Calculated properties

r2SCAN meta-GGA run on Sc₈MnGa₂ (No. 71) finished: Bader volume averaged over Sc sites = 15.7 Å³, Bader volume averaged over Mn sites = 37.9 Å³, Bader volume averaged over Ga sites = 37.0 Å³
r2SCAN meta-GGA run on NiPd₂Cu₃ (No. 123) finished: Bader volume averaged over Ni sites = 11.2 Å³, Bader volume averaged over Pd sites = 15.5 Å³, Bader volume averaged over Cu sites = 10.9 Å³
r2SCAN meta-GGA run on Y₅Si₃N₉ (No. 64) finished: Bader volume averaged over Y sites = 13.2 Å³, Bader volume averaged over Si sites = 3.0 Å³, Bader volume averaged over N sites = 15.5 Å³
r²SCAN+rVV10 run on C₁₄H₁₂N₄O₃S (No. 4) finished: Bader volume averaged over C sites = 9.5 Å³, Bader volume averaged over H sites = 5.8 Å³, Bader volume averaged over O sites = 15.8 Å³, Bader volume averaged over N sites = 13.2 Å³, Bader volume averaged over S sites = 14.8 Å³
r2SCAN meta-GGA run on Na7O2I3 (I4/mmm) finished: Bader volume averaged over Na sites = 9.6 Å³, Bader volume averaged over O sites = 22.4 Å³, Bader volume averaged over I sites = 53.9 Å³
r2SCAN meta-GGA run on CuMn₄S₈ (No. 216) finished: Bader volume averaged over Cu sites = 13.4 Å³, Bader volume averaged over Mn sites = 9.3 Å³, Bader volume averaged over S sites = 22.8 Å³
r2SCAN meta-GGA run on CaAuIn (No. 189) finished: Bader volume averaged over Ca sites = 14.1 Å³, Bader volume averaged over Au sites = 31.4 Å³, Bader volume averaged over In sites = 25.7 Å³
r2SCAN meta-GGA run on Zr₆Rh₅Au (No. 71) finished: Bader volume averaged over Zr sites = 13.8 Å³, Bader volume averaged over Rh sites = 22.2 Å³, Bader volume averaged over Au sites = 24.1 Å³
r2SCAN meta-GGA run on UOs₄B₄ (No. 142) finished: Bader volume averaged over U sites = 17.2 Å³, Bader volume averaged over Os sites = 15.3 Å³, Bader volume averaged over B sites = 7.2 Å³
r²SCAN+U run on Ag₂CuCoO₄ (No. 10) finished: Bader volume averaged over Ag sites = 16.9 Å³, Bader volume averaged over Cu sites = 7.7 Å³, Bader volume averaged over Co sites = 7.2 Å³, Bader volume averaged over O sites = 10.4 Å³
r2SCAN meta-GGA run on RhSbTe (No. 29) finished: Bader volume averaged over Rh sites = 18.7 Å³, Bader volume averaged over Sb sites = 22.6 Å³, Bader volume averaged over Te sites = 25.7 Å³
r2SCAN meta-GGA run on Ta₂Ni₉Au (No. 123) finished: Bader volume averaged over Ta sites = 12.3 Å³, Bader volume averaged over Ni sites = 11.5 Å³, Bader volume averaged over Au sites = 17.1 Å³
r2SCAN meta-GGA run on Sr₃TiTa₄O₁₅ (No. 7) finished: Bader volume averaged over Sr sites = 16.9 Å³, Bader volume averaged over Ti sites = 6.8 Å³, Bader volume averaged over Ta sites = 9.0 Å³, Bader volume averaged over O sites = 14.2 Å³
r2SCAN meta-GGA run on Fe₁₃Ge₃ (No. 221) finished: Bader volume averaged over Fe sites = 11.4 Å³, Bader volume averaged over Ge sites = 14.8 Å³
r2SCAN meta-GGA run on Pd₂AuGa (No. 123) finished: Bader volume averaged over Pd sites = 15.7 Å³, Bader volume averaged over Au sites = 17.8 Å³, Bader volume averaged over Ga sites = 12.1 Å³
r2SCAN meta-GGA run on PIO4 (C2/c) finished: Bader volume averaged over P sites = 2.9 Å³, Bader volume averaged over I sites = 24.4 Å³, Bader volume averaged over O sites = 15.5 Å³
r2SCAN meta-GGA run on La3IrO7 (Cmcm) finished: Bader volume averaged over La sites = 18.1 Å³, Bader volume averaged over Ir sites = 11.6 Å³, Bader volume averaged over O sites = 13.4 Å³
r2SCAN meta-GGA run on Mg2Pt3In (Cmmm) finished: Bader volume averaged over Mg sites = 5.2 Å³, Bader volume averaged over Pt sites = 23.8 Å³, Bader volume averaged over In sites = 15.2 Å³
r2SCAN meta-GGA run on Y₂PdZn₅ (No. 63) finished: Bader volume averaged over Y sites = 16.2 Å³, Bader volume averaged over Pd sites = 27.2 Å³, Bader volume averaged over Zn sites = 17.6 Å³
r2SCAN meta-GGA run on Sr₃YSn₆ (No. 167) finished: Bader volume averaged over Sr sites = 20.7 Å³, Bader volume averaged over Y sites = 18.8 Å³, Bader volume averaged over Sn sites = 39.1 Å³
r2SCAN meta-GGA run on CaNbRh2 (P4/mmm) finished: Bader volume averaged over Ca sites = 13.6 Å³, Bader volume averaged over Nb sites = 12.9 Å³, Bader volume averaged over Rh sites = 23.5 Å³
r2SCAN meta-GGA run on Zr2GaSb3 (P-4m2) finished: Bader volume averaged over Zr sites = 15.5 Å³, Bader volume averaged over Ga sites = 19.1 Å³, Bader volume averaged over Sb sites = 28.4 Å³
r2SCAN meta-GGA run on La2TiPt3Ge4 (P-4m2) finished: Bader volume averaged over La sites = 21.3 Å³, Bader volume averaged over Ti sites = 11.9 Å³, Bader volume averaged over Pt sites = 24.0 Å³, Bader volume averaged over Ge sites = 17.7 Å³
r2SCAN meta-GGA run on LiVMoO₆ (No. 8) finished: Bader volume averaged over Li sites = 3.5 Å³, Bader volume averaged over V sites = 6.8 Å³, Bader volume averaged over Mo sites = 9.1 Å³, Bader volume averaged over O sites = 14.2 Å³
r2SCAN meta-GGA run on Sc2Se (C2/m) finished: Bader volume averaged over Sc sites = 17.1 Å³, Bader volume averaged over Se sites = 28.2 Å³
r²SCAN+U+rVV10 run on Cs₂CrBr₂Cl₄ (No. 69) finished: Bader volume averaged over Cs sites = 34.7 Å³, Bader volume averaged over Cr sites = 9.2 Å³, Bader volume averaged over Br sites = 34.2 Å³, Bader volume averaged over Cl sites = 29.4 Å³
r²SCAN+rVV10 run on La3AsS5Br2 (Cc) finished: Bader volume averaged over La sites = 20.8 Å³, Bader volume averaged over As sites = 18.5 Å³, Bader volume averaged over S sites = 26.9 Å³, Bader volume averaged over Br sites = 33.4 Å³
r²SCAN+rVV10 run on Na₂MoS₄ (No. 11) finished: Bader volume averaged over Na sites = 9.7 Å³, Bader volume averaged over Mo sites = 14.2 Å³, Bader volume averaged over S sites = 33.1 Å³
r2SCAN meta-GGA run on α-PbO2-type ZnF₂ finished: Bader volume averaged over Zn sites = 8.6 Å³, Bader volume averaged over F sites = 12.7 Å³
r2SCAN meta-GGA run on Y₅ScAs₆ (No. 12) finished: Bader volume averaged over Y sites = 15.4 Å³, Bader volume averaged over Sc sites = 11.8 Å³, Bader volume averaged over As sites = 33.2 Å³
r2SCAN meta-GGA run on Sr₄Ag₃Al (No. 25) finished: Bader volume averaged over Sr sites = 24.0 Å³, Bader volume averaged over Ag sites = 41.0 Å³, Bader volume averaged over Al sites = 38.9 Å³
r²SCAN+rVV10 run on La2SbSe5 (Pbam) finished: Bader volume averaged over La sites = 21.2 Å³, Bader volume averaged over Sb sites = 20.1 Å³, Bader volume averaged over Se sites = 28.7 Å³